Computed values

| formula | symmetry | case | functional | remark | result |
|---|---|---|---|---|---|
| SiO2 on polar GaN surfaces | - | O atom (bonded to 1 H at 0.97 Å and 2 Si at 1.78 Å; 1.9 Å from the defect's centre; 2.8 Å into the amorphous SiO2 from the interface at the Ga face (0001) of GaN) at a Ga dangling bond (backed by three N) with added H (charge +2; 1.1 Å into the amorphous SiO2 from the interface at the Ga face (0001) of GaN) in a stack | HSE06 ΔSCF | atoms' shifts narrowly missed their lab check; one small model of the interface; the passivant doesn't stay bonded at the defect; a bond of the stack has broken; the defect has rebonded away from its first site | O 1s chemical shift relative to the same atom in the absence of the defect 4.54 eV |
| amorphous SiBCN with 8 at.% H (Si28B24N54C8H10 model) | - | reaction B-C + HF → B-F + H-C of one molecule with one B-C bond, at one 1.57 Å bond picked as typical, with the attacked B bonded to 2 N and 1 C, and the leaving C to 2 B and 2 Si at angles of 108°, 113° and 114° to the bond, before the molecule comes | r²SCAN+rVV10 | the glass is a bond-switching model | Bader charge on B at the site of attack 2.14 e; partial charge (Bader) on the leaving C -2.72 e |
| beta-Si3N4 | P63/m | Ti on Si's site, charge 0, atom: N with 3 Si at 1.75 Å, 3.0 Å from the defect | r²SCAN | - | ground-state partial charge on nitrogen from Bader analysis -2.31 e; Bader charge difference Δq of N (defective minus pristine crystal) 0.00 e |
| amorphous In-Ga-O with In:Ga = 1:5 | - | O atom (bonded to 1 In and 2 Ga at 1.83 to 2.18 Å), defect-free, melt-quenched sample 1 | r²SCAN | such values missed their lab check; a learned potential made the glass | nuclear quadrupole coupling constant C_Q of ¹⁷O 3.76 MHz; asymmetry parameter η of the electric field gradient tensor 0.42 |
| gaseous ethylene glycol | - | O atom (bonded to H and C; O-C 1.42 Å), isolated gas-phase molecule | r²SCAN+rVV10 | - | bond distance R(O–H) 0.96 Å |
| a free-standing (110) film of 4 cation layers cut from non-polar orthorhombic (Pbcn) HfO2 | - | indexed on a 4.9 × 5.7 × 5.2 Å cell, with 3 H2O taken up on each face per 39 Å² cell | LDA on r²SCAN+rVV10 geometries | the same calculation in r2SCAN+rVV10 missed its lab check | γ_surf (mean of both faces, relative to the crystal and free H2O at 0 K) -0.59 J/m^2; integral adsorption energy per H2O, starting from the uncovered film (negative for exothermic uptake) -1.800 eV |
| the reaction cyclo[CH2CH2CH2CH2CH2]* → cyclo[CH2CH2CH2CH2CH]* + H* on Ru(0001) | - | - | r²SCAN+rVV10//rev-vdW-DF2 | not checked against measurements | ΔE of reaction with adsorbates at infinite separation -0.39 eV |
| conversion of aqueous [Cr(H2O)6]²⁺ to [Cr(OH)(H2O)4]⁺ and H⁺ accompanied by loss of one H2O | - | - | ωB97M-V/SMD//B3LYP-D4 with 12 explicit outer waters | this method missed its lab check; the method's mean absolute error on like measurements is 1.6 log units | pK_a at 25 °C 6.3; ΔG° of reaction at 25 °C 36.0 kJ/mol |
| amorphous multicomponent oxide with In, Ga and Zn cations in a mole ratio of 5:1:3 | - | O atom (bonded to 2 In, 1 Ga and 1 Zn at 1.84 to 2.44 Å), defect-free, melt-quenched sample 2 | r²SCAN with semicore states | such values missed their lab check; a learned potential made the glass | nuclear quadrupole coupling constant C_Q of ¹⁷O -3.97 MHz |
| gaseous ZrOI2⁻ | - | doublet, anion of: diiodooxozirconium | ωB97X-D3(BJ) | - | harmonic vibrational frequency of mode 1 of 6 (ascending order) 47 cm^-1; harmonic vibrational frequency of mode 2 of 6 (ascending order) 48 cm^-1; harmonic vibrational frequency of mode 3 of 6 (ascending order) 144 cm^-1; harmonic vibrational frequency of mode 4 of 6 (ascending order) 157 cm^-1; harmonic vibrational frequency of mode 5 of 6 (ascending order) 260 cm^-1; harmonic vibrational frequency of mode 6 of 6 (ascending order) 933 cm^-1 |
| gas-phase reaction SiH3(SiCl3) → SiH3 + SiCl3 | - | - | a collision-limit estimate on ωB97M(2)//PBE0-D3(BJ) | not checked against measurements | common logarithm of an upper bound on the high-pressure-limit rate constant in s⁻¹ at 200 °C -17.5; common logarithm of an upper bound on the high-pressure-limit rate constant in s⁻¹ at 300 °C -11.3; common logarithm of an upper bound on the high-pressure-limit rate constant in s⁻¹ at 400 °C -6.9 |
| gas-phase reaction WF2Cl4 → WFCl4 + F | - | - | ωB97M-V//PBE0-D3(BJ) | - | bond dissociation enthalpy at 298 K 362.5 kJ/mol; ΔG (298 K, 1 bar) 315 kJ/mol; ΔG (500 K, 1 bar) 283 kJ/mol; ΔG (700 K, 1 bar) 251 kJ/mol |
| amorphous multicomponent oxide with In, Ga and Zn cations in a mole ratio of 1:2:1 | - | Zn atom (neighbours O at 2.06, 2.10, 2.12 and 2.41 Å; H at 1.55 Å; nearest metal In at 2.88 Å; 1.55 Å from the defect) at interstitial H (charge -1; as H on metal; nearest metals Zn at 1.5 Å, Ga at 2.1 Å, In at 3.3 Å, Zn at 3.4 Å and Ga at 3.5 Å) | r²SCAN ΔSCF | not checked against measurements; a learned potential made the glass; usually not the lowest form at this charge; includes a lasting rearrangement of the glass; without the cell's charged background, about 0.2 eV higher per unit of positive charge | Zn 2p core-level shift (CLS) from the mean Zn binding energy in the pristine film 0.20 eV |
| InGaZnO4 in the amorphous phase | - | In atom (neighbours O at 2.05, 2.08, 2.09, 2.11 and 2.30 Å; nearest metal Zn at 3.06 Å; 4.64 Å from the defect) at an O vacancy (charge +1; the missing O was bonded to 2 In, 1 Ga and 1 Zn; nearest metals In at 1.8 Å, In at 2.1 Å, Ga at 2.1 Å, Zn at 2.7 Å and In at 3.1 Å) | r²SCAN | not checked against measurements; a learned potential made the glass; this method's Ga and In couplings were 30 to 70% too small in two measured radicals; the isotropic part lacks core polarization | ¹¹⁵In isotropic hyperfine coupling constant 166 MHz; weakest principal hyperfine coupling to the indium-115 nucleus 159 MHz; intermediate-magnitude principal value of the ¹¹⁵In hyperfine tensor 160 MHz; ¹¹⁵In hyperfine interaction along the principal axis of strongest coupling 180 MHz |
| SiH2F(a) → SiH2(a) + F(a) on Ti5Si3(0001)-Si/Ti | - | - | rev-vdW-DF2 | not checked against measurements; the program warned about an electronic state | ΔE of reaction with adsorbates at infinite separation -0.76 eV |
| OsO4 + Si2H6 → OsO2(SiH3O)2 (addition, gas phase) | - | - | transition-state theory with Eckart tunneling on PW6B95-D3(BJ)//ωB97X-D3(BJ) | not checked against measurements; may be far slower at low pressure | decadic logarithm of the reaction rate constant in cm³ per molecule per second at 100 °C in the high-pressure limit -22.0; decadic logarithm of the reaction rate constant in cm³ per molecule per second at 200 °C in the high-pressure limit -20.3; decadic logarithm of the reaction rate constant in cm³ per molecule per second at 300 °C in the high-pressure limit -19.1; decadic logarithm of the reaction rate constant in cm³ per molecule per second at 400 °C in the high-pressure limit -18.3 |